Calculated properties

We ran PBEsol on intermetallic Zr8Ir5RhPd2 [Cm] and found that its mean distance d_avg of the 11 nearest atoms from the Pd site is 2.888 Å.